First-principles data

| Crystal | Symmetry | Functional | Result |
|---|---|---|---|
| V2Ni8Ir | C2/m | r2SCAN | calculated band gap with spin-orbit coupling 0.00 eV |
| YMn4Se8 | R-3m | r2SCAN | states at the Fermi level 0.36 per eV per atom |
| Nb4AgAu5 | P4/mmm | r2SCAN | states at the Fermi level per eV per atom of its element (Nb 4d) 1.03; states at the Fermi level per eV per atom of its element (Ag 4d) 0.044; states at the Fermi level per eV per atom of its element (Au 5d) 0.16 |
| TaPd4In | C2/m | r2SCAN | electrons per atom (filled shells, Ta 5d) 3.7; band centre from the Fermi level (filled shells, Ta 5d) -2.94 eV; electrons per atom (filled shells, Pd 4d) 9.3; band centre from the Fermi level (filled shells, Pd 4d) -3.24 eV; electrons per atom (filled shells, In 5s) 1.0; band centre from the Fermi level (filled shells, In 5s) -6.56 eV |
| Tl3Cd2F7 | I4/mmm | r²SCAN shifted to the HSE06 gap | onset of direct absorption at 1 per μm 5.00 eV; calculated onset above band gap 0.00 eV; onset of direct absorption at 10 per μm 5.38 eV; direct absorption at 589 nm 0.00 per μm; efficiency of an ideal solar cell 0.5 μm thick by direct absorption 0.0 % |
| Sc3C2 | R-3c | r2SCAN | states at the Fermi level 0.60 per eV per atom |
| CeOF | P4/nmm | r²SCAN+U shifted to the HSE06 gap | refractive index at 589 nm (across c) 1.84; refractive index at 589 nm (along c) 1.81 |
| C11H12CuMoN2O9P2 | P-1 | r²SCAN+rVV10 | other spins edge below the valence band top 0.31 eV; other spins edge above the conduction band bottom 0.42 eV |
| CaMg14Zr | P-6m2 | r2SCAN | interband ε2 (0.5 eV) 159; interband ε2 (0.75 eV) 77; interband ε2 (1 eV) 54; interband ε2 (1.25 eV) 41; interband ε2 (1.5 eV) 32; interband ε2 (2 eV) 17 |
| Y5ScMg4 | P4/mmm | r2SCAN | volume 28 Å³ per atom |
| C16H26FeSe2Si2 | P-1 | r²SCAN+rVV10 shifted to the HSE06 gap | refractive index at long wavelengths 1.72; electronic permittivity 2.97; refractive index at 589 nm 1.75; birefringence at long wavelengths 0.133; birefringence at 589 nm 0.150; Abbe number 41 |
| NiAl3 | P42/n | r2SCAN | interband ε2 (0.5 eV) 159; interband ε2 (0.75 eV) 99; interband ε2 (1 eV) 69; interband ε2 (1.25 eV) 42; interband ε2 (1.5 eV) 34; interband ε2 (2 eV) 26 |
| Cs2Nb3O5F7 | C2/c | r2SCAN | electrons per atom (filled shells, Cs 5p) 6.0; band centre from the valence band top (filled shells, Cs 5p) -5.55 eV; electrons per atom (filled shells, Nb 4d) 2.4; band centre from the valence band top (filled shells, Nb 4d) -3.68 eV; electrons per atom (filled shells, O 2p) 4.8; band centre from the valence band top (filled shells, O 2p) -1.94 eV |
| C6H6S6 | P21/c | r²SCAN+rVV10 shifted to the HSE06 gap | refractive index at 589 nm (at 35° from a) 1.93; refractive index at 589 nm (at 48° from c) 2.13; refractive index at 589 nm (along b) 2.32 |
| Cs2PbF6 | P-3m1 | r2SCAN | calculated least direct gap 4.60 eV; calculated band gap with spin-orbit coupling 4.51 eV |
| SrSc4S6 | Cmcm | r2SCAN | field gradient Vzz (Sr) 5.61 ×10²¹ V/m²; field gradient's asymmetry (Sr) 0.09; quadrupole coupling size (Sr) 41.4 MHz; highest NQR line (Sr) 6.90 MHz |
| Fr2RbAt3 | P-3m1 | r²SCAN + spin-orbit coupling | valence spin splitting 0.00 meV; valence spin splitting coefficient α 0.00 eV Å; conduction spin splitting 0.00 meV; conduction spin splitting coefficient α 0.00 eV Å |
| LaHg3 | P63/mmc | r2SCAN | states at the Fermi level per eV per atom of its element (La 5d) 1.44; states at the Fermi level per eV per atom of its element (La 4f) 0.13; states at the Fermi level per eV per atom of its element (Hg 5d) 0.022 |
| MgZrRh2 | P4/mmm | r2SCAN | interband ε2 (3 eV) 14; interband ε2 (5 eV) 11 |
| Ti8Nb2CrSb5 | I422 | r2SCAN | bulk modulus 123 GPa |
| Ca5Bi2Sb2 | Cmce | r²SCAN+rVV10 | nearest neighbours (Sb–Sb) 2.90 Å; nearest neighbours (Ca–Bi) 3.21 Å |
| Y2Rh5CuSi2 | P4/mbm | r2SCAN | interband ε2 (3 eV) 12; interband ε2 (5 eV) 9.0 |
| Hf2Pt9Ag | P4/mmm | r2SCAN | mean Bader basin volume (Hf) 11.2 Å³; mean Bader basin volume (Pt) 17.2 Å³; mean Bader basin volume (Ag) 13.9 Å³ |
| Hf3Ir2Zn | P4/mmm | r2SCAN | mean Bader charge (Hf) 1.58 e; mean Bader charge (Ir) -1.90 e; mean Bader charge (Zn) -0.96 e |